Computed values

When Co2PtAl4 [R-3m] is calculated with HSE06, the theoretical band gap E_g is 0.00 eV. We ran LDA on Cu3Ni5 [R-3m, no. 166] and found that its theoretical band gap E_g is 0.00 eV. When 3R-moly disulfide ([11-20]–[0001] shear strain: +4.5%) is calculated with r2SCAN+rVV10, the theoretical band gap E_g is 1.01 eV. We ran HSE06 on Bi3Ag7 [C2/m, no. 12] and found that its theoretical band gap E_g is 0.00 eV. We ran SCAN on nickelous carbonate [R-3c, no. 167] (uniaxial strain ∥ [1-100]: +1%) (remark: not the ground state) and found that its theoretical band gap E_g is 2.64 eV. When MoZr2Mg [P4/mmm, no. 123] (uniaxial strain ∥ [001]: +0.75%) is calculated with r2SCAN+rVV10, the theoretical band gap E_g is 0.00 eV. We ran PBEsol0 on Al2Ga2AgCu3Te8 [C2, no. 5] ((001) plane strained biaxially by +1.6%, remaining dimensions unchanged) and found that its theoretical band gap E_g is 1.47 eV. When Fe2As2N3Br3 [P1] (on the lattice of Fe2P2N3Br3) is calculated with TPSSh, the theoretical band gap E_g is 1.53 eV. We ran WC on Zn4Sr3Si2 [C2/m, no. 12] (under 3 GPa pressure) and found that its theoretical band gap E_g is 0.00 eV. When CsRb2CdF5 [Immm] (-0.75% biaxial strain in the (100) plane) is calculated with HSE06, the theoretical band gap E_g is 6.29 eV. When CsRbHgTe [F-43m] is calculated with GW (G0W0@r2SCAN), the theoretical band gap E_g is 2.97 eV. We ran LDA on Ni4Pt3 [C2/m, no. 12] and found that its theoretical band gap E_g is 0.00 eV. When AlCuRu [Imma, no. 74] (uniaxial ε_[001] = +1%, ε_⊥ = 0) is calculated with r2SCAN, the theoretical band gap E_g is 0.00 eV. We ran optB88-vdW on ferroelectric thiourea (thiocarbamide) and found that its theoretical band gap E_g is 3.37 eV. We ran DD-r2SCANH on InPd2Zr2P [I-42d, no. 122] and found that its theoretical band gap E_g is 0.74 eV. We ran HSE06 on SnPbAs2 [R3m] (+3.6% shear strain between [11-20] and [1-100]) and found that its theoretical band gap E_g is 0.00 eV.